DFT results

Calculations on monoclinic IrNiGeSi (space group Pm, no. 6) with PBEsol yield a lattice parameter along the a axis of 5.387 angstrom, a b lattice parameter of 3.423 angstrom, a lattice parameter c of 5.938 angstrom, a D_calc of 10.67 g/cm3, a mean distance to the closest neighbouring atom of 2.351 angstrom and a conventional-cell β of 90.06 degrees. Calculations on trigonal BaSnCO (space group P3m1, no. 156) (at a pressure of 3 GPa) with PBEsol yield a lattice parameter along the a axis of 3.726 angstrom, a lattice parameter c of 6.482 angstrom, a D_calc of 6.052 g/cm3, a mean distance to the closest neighbouring atom of 2.204 angstrom, a min. Ba–1NN distance of 2.389 angstrom and a first-shell Ba bond distance (max.) of 2.389 angstrom. Calculations on WMoO4 (space group P-6m2) (+1% biaxial strain in the (0001) plane) with PBE+D3(BJ) yield a lattice parameter along the a axis of 2.845 angstrom, a lattice parameter c of 9.969 angstrom, a D_calc of 8.171 g/cm3, a mean distance to the closest neighbouring atom of 2.047 angstrom, a min. Mo–1NN distance of 2.043 angstrom and a first-shell Mo bond distance (max.) of 2.043 angstrom. Calculations on monoclinic TiVO₄ (space group P2₁/m, no. 11) (ε_biax = -4.5% in the (100) plane) with PBE (remark: doubtful: the cell's symmetry or starting geometry may have kept it from a lower structure) yield a lattice parameter along the a axis of 6.153 angstrom, a D_calc of 2.878 g/cm3, a mean distance to the closest neighbouring atom of 1.782 angstrom, a min. V–1NN distance of 1.704 angstrom, a first-shell V bond distance (max.) of 1.914 angstrom and a strain perpendicular to the (100) plane of 4.552 %.